Computed values

1. Sn_In near the a-Al₂O₃/a-In₃GaZn₂O₈ interface, 6.6 Å into the amorphous In3GaZn2O8 from interface 1, at a site bonded to 6 O: HISS (remark: one site in one model; shallow levels aren't counted) stable defect charge from VBM to CBM of amorphous In₃GaZn₂O₈ 1 e
2. interstitial In atom in the vicinity of the a-HfO₂/a-In₃GaZn₂O₈ interface, 5.3 Å into the amorphous HfO2 from interface 1, bonded to 6 O at charge +3, bonded to 1 Hf + 4 O at charge +1: r²SCAN (remark: one site in one model; shallow levels aren't counted; includes a wider rearrangement of the stack; the defect moves or rebonds away from this site; its depth differs with its charge) stable defect charge from VBM to CBM of amorphous In₃GaZn₂O₈ 3 e